formula, symmetry, method, lowest zone-center optical phonon frequency (negative if imaginary) [cm-1]
AlHf3, Pm-3n, PBEsol, 81.71
RuCr3Nb2, R-3m, MACE-MPA-0 (machine-learned potential), 42.92